Calculated properties

We ran r2SCAN+D3(BJ)-ATM on the (100) surface of ZrSnS4 (P21) (18.7 Å film) and found that its CBM depth below vacuum is 5.84 eV.
When ordered In$_{0.8}$Ga$_{0.2}$P (I-4m2) is calculated with HSEsol, the theoretical band gap is 1.39 eV. As measured, In0.8Ga0.2P (alloy, F-43m) has a band gap of 1.54 eV (single crystal, 300 K, direct, absorption).
We ran HISS on Ag$_2$BiO$_3$ (Pnn2) and found that its theoretical occupied-unoccupied gap is 1.963 eV.
We ran DFT-LDA on the (110) Au$_8$Ag surface (I4/mmm) (film thickness 6.1 Å) (remark: doubtful) and found that its density of states within about 0.2 eV of the Fermi energy is 0.296 states/eV per atom.